DFT results

At the DFT (r2SCAN) level, the (110) facet of B3 aluminum phosphide (d_slab = 3.9 Å) shows an ionization potential of 6.29 eV.
According to rev-vdW-DF2, a 2D slab of SnGeSe2 (P2_1/m, No. 11) (1L) (remark: doubtful) has an ionization potential of 4.47 eV.